Calculated properties

| formula | functional | remark | result |
|---|---|---|---|
| amorphous 62HfO₂·38SiO₂ | r2SCAN+rVV10 | a learned potential made the glass | mean Born charge (Hf) 4.77 e; mean Born charge (O) -2.15 e; mean Born charge (Si) 3.54 e |
| amorphous 21.2In₂O₃-31.5ZnO-24.2WO₃-23SnO₂ (mol%) | r2SCAN+rVV10 | a learned potential made the glass | mean Born charge (In) 3.44 e; mean Born charge (O) -2.08 e; mean Born charge (Sn) 4.11 e; mean Born charge (W) 5.42 e; mean Born charge (Zn) 2.27 e |
| amorphous Ge25Ga13Se62 | r2SCAN+rVV10 | a learned potential made the glass | mean Born charge (Ga) 2.41 e; mean Born charge (Ge) 2.38 e; mean Born charge (Se) -1.45 e |
| amorphous 56Ta₂O₅·44Nb₂O₅ | r2SCAN+rVV10 | a learned potential made the glass | mean Born charge (Nb) 6.17 e; mean Born charge (O) -2.52 e; mean Born charge (Ta) 6.32 e |
| amorphous As₄₁Ge₂₄Te₂₇Se₈ | r2SCAN+rVV10 | a learned potential made the glass | mean Born charge (As) 0.01 e; mean Born charge (Ge) 1.87 e; mean Born charge (Se) -1.84 e; mean Born charge (Te) -1.13 e |
| amorphous Ge₂₂Sb₂₂Se₃₄Te₂₂ | r2SCAN+rVV10 | a learned potential made the glass | mean Born charge (Ge) 2.25 e; mean Born charge (Sb) 2.88 e; mean Born charge (Se) -2.21 e; mean Born charge (Te) -1.77 e |
| amorphous Si41B34Ca25 oxide | r2SCAN+rVV10 | a learned potential made the glass | mean Born charge (B) 2.16 e; mean Born charge (Ca) 2.35 e; mean Born charge (O) -1.65 e; mean Born charge (Si) 3.15 e |
| amorphous Hf69Al18Ti13 oxide | r2SCAN+rVV10 | a learned potential made the glass | mean Born charge (Al) 3.11 e; mean Born charge (Hf) 4.96 e; mean Born charge (O) -2.40 e; mean Born charge (Ti) 4.75 e |
| amorphous Al₀.₇₂B₀.₂₈O₀.₈₁₄N₀.₄₅₈ | r2SCAN+rVV10 | a learned potential made the glass | mean Born charge (Al) 2.75 e; mean Born charge (B) 1.99 e; mean Born charge (N) -2.15 e; mean Born charge (O) -1.91 e |
| amorphous 48SnO₂-34ZnO-18WO₃ (mol%) | r2SCAN+rVV10 | a learned potential made the glass | mean Born charge (O) -2.03 e; mean Born charge (Sn) 4.11 e; mean Born charge (W) 5.47 e; mean Born charge (Zn) 2.29 e |
| amorphous 77.3ZnO·22.7In₂O₃ | r2SCAN+rVV10 | a learned potential made the glass | mean Born charge (In) 3.15 e; mean Born charge (O) -2.10 e; mean Born charge (Zn) 2.10 e |
| amorphous 69.5Al₂O₃-22SrO-8.5ZrO₂ (mol%) | r2SCAN+rVV10 | a learned potential made the glass | mean Born charge (Al) 2.72 e; mean Born charge (O) -1.90 e; mean Born charge (Sr) 2.48 e; mean Born charge (Zr) 4.35 e |